Computed values

OFR2 gives tetragonal Ga2 In1 Zn1 (P4/mmm, tetragonal) (using the InGa2Sn cell parameters) (remark: doubtful) an average Fermi velocity of 10.46 10⁵ m/s. HSE06 gives cubic Pd7 Zn1 (Fm-3m, cubic) (remark: without LO-TO splitting) an ω_max(Γ) of 236 cm-1. HSE06 gives hexagonal Al2 Y1 (P6/mmm, hexagonal) (+2% (0001) biaxial strain) a volume per atom of 22 Å³/atom. r2SCAN predicts that cubic Ba1 Hf2 K1 O6 (Fm-3m, cubic) (remark: doubtful) has a volume per atom of 14 Å³/atom. HSEsol predicts that CaYSi2 (Amm2) has a density of electronic states g(E) within roughly 0.2 eV on either side of the Fermi level of 0.441 states/eV per atom and an average Fermi velocity of 4.248 10⁵ m/s. MS-B86bl gives CdSiAsN (I212121) a density of electronic states g(E) within roughly 0.4 eV on either side of the Fermi level of 0.068 states/eV per atom. QSGW predicts that wurtzite BP (P63mc) (-2.4% uniaxial strain along [0001]) has a computed VBM–CBM gap of 2.0 eV. Measurements on unstrained BP (adamantine, F-43m) find a band gap of 2.0 eV (300 K). MACE-MPA-0 (machine-learned potential) gives tetragonal Ca3 Ga1 Hg2 (P4/mmm, tetragonal) a heat of formation of -0.5 eV/atom. LDA gives VMoSiGe3 (Cm) (remark: doubtful: it includes the strain energy of another functional's geometry) a mixing enthalpy with respect to C2/m VMoSi4 and C2/m VMoGe4 of 17.47 meV atom⁻¹. r2SCAN+D3(BJ) gives tetragonal In1 Na1 O2 (I-42d, tetragonal) (remark: doubtful: it relaxed to a cell whose proportions differ from the given one's by over 8%) a volume per atom of 15 Å³/atom. LDA gives triclinic Au1 Br6 Zr1 (P-1, triclinic) a computed VBM–CBM gap of 0.0 eV. GW (G0W0@r2SCAN) predicts that ScInO3 (Pmn21) has a computed VBM–CBM gap of 3.7 eV. PBEsol gives orthorhombic Ca1 In2 O4 (Cmcm, orthorhombic) (remark: without LO-TO splitting) an ω_max(Γ) of 611 cm-1. PET-OMAD-S (machine-learned potential) gives hexagonal Cu1 Ga2 Pd1 Ti2 (P-6m2, hexagonal) a volume per atom of 14 Å³/atom. r2SCAN gives tetragonal Co1 Sb2 (I4/mcm, tetragonal) a mass density of 8.745 g/cm3, a mean distance to the closest neighbouring atom of 2.755 angstrom, a length of lattice vector a of 6.337 angstrom, a lattice parameter c of 5.720 angstrom and a mean bond length between the Co site and its 10 nearest neighbours of 2.776 angstrom. When Co1 Sb2 (arsenopyrite, P21/c) is measured, the density is 8.37 g/cm³ (298 K). PBEsol predicts that cubic Be4 O1 Se3 (P-43m, cubic) (ε = +2% along [110], all other strain components zero) has a ΔE vs. the undeformed cell of 3.199 meV atom⁻¹ and a uniaxial tensile stress (negative in compression) of 3.666 GPa. bond-order (force field) gives 2H-GaAs (-1% (11-20) biaxial strain) a ΔE vs. the undeformed cell of 2.091 meV atom⁻¹ and a mean biaxial stress (tension positive) of -1.482 GPa. PBEsol+DMFT predicts that Nb3Ni (Pm-3n) has a long-time d-shell moment in the paramagnet (maximum over sites) of 0.124 μB, a maximum equal-time d-shell moment of 1.744 μB and a quasi-particle mass in units of the bare band mass of 1.205. r2SCAN+rVV10 predicts that monoclinic Mo2 S1 Te5 W1 (Cm, monoclinic) has a direction-averaged hole mass mh (harmonic mean) of 1.282 m0 and a highest zone-center phonon frequency of the computed cell of 362.4 cm-1. r2SCAN predicts that anatase-type ZrO2 (I41/amd) (-1.2% biaxial strain in the (110) plane) has a ΔE vs. the undeformed cell of 2.469 meV atom⁻¹ and a mean biaxial stress (tension positive) of -2.153 GPa. r2SCAN predicts that ZrTiPt (Imma) has a heat of formation of -0.8 eV/atom. SevenNet-0 (machine-learned potential) gives monoclinic S4 Sn1 Th1 Tl2 (P2/m, monoclinic) a volume per atom of 28 Å³/atom. PBEsol predicts that MoPd4 (R-3m) (-0.75% biaxial strain in the (0001) plane) (remark: without LO-TO splitting) has an ω_max(Γ) of 246 cm-1. PET-OMAD-S+D3(BJ) (machine-learned potential) predicts that rhombohedral ordered In0.25Ga0.25Al0.5N (R-3m, rhombohedral) has an average lattice thermal conductivity at 300 K of 12.32 W/m·K, a κL (⊥ c, 300 K) of 13.93 W/m·K, a lattice contribution to the c-axis thermal conductivity at 300 K of 9.115 W/m·K and a directionally averaged lattice thermal conductivity at 300 K without isotope scattering of 12.37 W/m·K.